Calculated properties

Ba2Nb4O6N in I4/mmm | DFT (r2SCAN) | shear modulus μ 82 GPa | E-modulus 211 GPa
rhombohedral lanthanum palladium boride La₂Pd₆B in R-3m | DFT (r2SCAN) | shear modulus μ 29 GPa | E-modulus 82 GPa
CsPd4Ge2Si in P4/mmm | DFT (r2SCAN) | shear modulus μ 25 GPa | E-modulus 65 GPa
Cs5Ba4Ta4O16 in Cmmm | r²SCAN+rVV10 | shear modulus μ 20 GPa | E-modulus 48 GPa
Z-phase CrTaN in P4/nmm | DFT (r2SCAN) | shear modulus μ 181 GPa | E-modulus 443 GPa
Zr21S8 in I4/m | DFT (r2SCAN) | shear modulus μ 58 GPa | E-modulus 150 GPa
tetragonal K₃SiF₇ in P4/mbm | DFT (r2SCAN) | shear modulus μ 18 GPa | E-modulus 47 GPa
Bi4Mg3Te9 in C2/m | r²SCAN+rVV10 | shear modulus μ 16 GPa | E-modulus 42 GPa
orthorhombic magnesium tantalum nitride MgTa₂N₄ in Cmcm | DFT (r2SCAN) | shear modulus μ 93 GPa | E-modulus 245 GPa
ScGaSiO5 in Pnma | DFT (r2SCAN) | shear modulus μ 64 GPa | E-modulus 166 GPa
orthorhombic magnesium tungsten oxide MgW₂O₆ in Pmn2₁ | r²SCAN+U | shear modulus μ 82 GPa | E-modulus 206 GPa
CuAlF4 in P21/c | DFT (r2SCAN) | shear modulus μ 20 GPa | E-modulus 48 GPa
cubic Ta₂NbRu intermetallic in Fm-3m | DFT (r2SCAN) | shear modulus μ 95 GPa | E-modulus 252 GPa
orthorhombic ordered Sn₀.₅Ge₀.₅F₂ in Aem2 | r²SCAN+rVV10 | shear modulus μ 13 GPa | E-modulus 33 GPa
rhombohedral copper cadmium scandium sulfide CuCdScS₃ in R3m | DFT (r2SCAN) | shear modulus μ 26 GPa | E-modulus 70 GPa
spinel Ni₂GeO₄ | r²SCAN+U+rVV10 | shear modulus μ 92 GPa | E-modulus 240 GPa
tetragonal FeGa₄ intermetallic in P4/mmm | DFT (r2SCAN) | shear modulus μ 24 GPa | E-modulus 65 GPa
Th2SiTe2 in R-3m | r²SCAN+rVV10 | shear modulus μ 18 GPa | E-modulus 46 GPa
triclinic vanadium tungsten sulfide V₂WS₄ in P-1 | DFT (r2SCAN) | shear modulus μ 66 GPa | E-modulus 160 GPa
triclinic Ra(NO₃)₂ in P-1 | r²SCAN+rVV10 | shear modulus μ 8 GPa | E-modulus 21 GPa
triclinic CsNaLi₆Si₈O₂₀ in P-1 | r²SCAN+rVV10 | shear modulus μ 31 GPa | E-modulus 73 GPa
ScHfGe in P4/nmm | DFT (r2SCAN) | shear modulus μ 54 GPa | E-modulus 138 GPa
tetragonal Rh₄CuCd₅ intermetallic in P4/m | DFT (r2SCAN) | shear modulus μ 49 GPa | E-modulus 131 GPa
PbSn(PO4)2 in P21/c | r²SCAN+rVV10 | shear modulus μ 43 GPa | E-modulus 107 GPa